Simulation summary

Task: estimate the HSE06 result for neutral Pt_{Mo} in Ir₃Mo₂PtW₂ (Pmm2) (32-atom cell, chemical potentials of the pure elements) (remark: doubtful: it includes the strain energy of another functional's geometry).
Answer: formation energy E_f 0.35 eV

Task: estimate the HSE06 result for S_{O} (site 1 of 2) in Ba₂CaO₆Ru (I4/m) (x_S = 16.7%) (remark: not the ground state).
Answer: density of states N(E) averaged over approximately EF ± 0.4 eV 0.072 states/eV per atom, electron spin polarization in an energy window around EF -15.02 %, total spin moment ms of the cell 2 Bohr magnetons and maximum spin magnetic moment on a single atom 1.078 Bohr magnetons

Task: estimate the r2SCAN result for In_{Zn} (9-fold site) in Pt₂Sn₂Zn₃ (P6₃/mmc) (1/18 substitution).
Answer: ΔE_sub 0.46 eV

Task: estimate the HSE06 result for Se_{P} (4-fold site) in beta-P₂W (1/24 substitution).
Answer: density of states N(E) averaged over approximately EF ± 0.4 eV 0.106 states/eV per atom

Q: What does r2SCAN give for Ag2In3Sn2 (C2/m)?
A: The min. internuclear distance is 2.841 Å.

Task: estimate the HSE06 result for quadruple perovskite CaO₁₂Pd₃V₄.
Answer: maximum spin magnetic moment on a single atom 1.123 Bohr magnetons

Task: estimate the r2SCAN result for substitutional vanadium on the titanium site (site 6 of 6) in CNTi₂ (P3m1) (1/24 substitution) (remark: doubtful).
Answer: total spin moment ms of the cell 1.821 Bohr magnetons

Q: What does HSE06 give for CuMg₄Rh₃ (I4/mmm)?
A: The density of states N(E) averaged over approximately EF ± 0.2 eV is 0.241 states/eV per atom.